Calculated properties

Sn2WO7 (P21/c, no. 14); r2SCAN+rVV10; calculated band-gap energy 2.58 eV